Computed values

Calculations on a (100)-oriented surface of tetragonal Fr₂PtH₂ in I4/mmm (6.6 Å film) with HISS yield a calculated bandgap of 0.00 eV.